Simulation summary

Cu1 Mn1 S3 Sr1 in P2_1/m
functional: r2SCAN meta-GGA
intraband plasma frequency: 1.53 eV
vF,rms: 2.06 ×10⁵ m/s
resistivity–mean free path product (ρλ): 46.8 ×10⁻¹⁶ Ω m²
lowest plasma frequency ωp: 1.35 eV
maximum Drude plasma frequency: 1.72 eV
ρ0λ along the best axis: 36.7 ×10⁻¹⁶ Ω m²

Ca5 Pd1 in Pnma
functional: r2SCAN meta-GGA
intraband plasma frequency: 2.59 eV
vF,rms: 3.56 ×10⁵ m/s
resistivity–mean free path product (ρλ): 27.7 ×10⁻¹⁶ Ω m²
lowest plasma frequency ωp: 2.39 eV
maximum Drude plasma frequency: 2.88 eV
ρ0λ along the best axis: 23.3 ×10⁻¹⁶ Ω m²

ZrNiIn in P-62m
functional: r2SCAN meta-GGA
intraband plasma frequency: 2.56 eV
vF,rms: 3.75 ×10⁵ m/s
resistivity–mean free path product (ρλ): 28.2 ×10⁻¹⁶ Ω m²
lowest plasma frequency ωp: 0.70 eV
maximum Drude plasma frequency: 4.33 eV
ρ0λ along the best axis: 9.91 ×10⁻¹⁶ Ω m²

As1 Hf1 Nb2 in Cmcm
functional: r2SCAN meta-GGA
intraband plasma frequency: 3.70 eV
vF,rms: 4.78 ×10⁵ m/s
resistivity–mean free path product (ρλ): 18.0 ×10⁻¹⁶ Ω m²
lowest plasma frequency ωp: 3.61 eV
maximum Drude plasma frequency: 3.84 eV
ρ0λ along the best axis: 17.7 ×10⁻¹⁶ Ω m²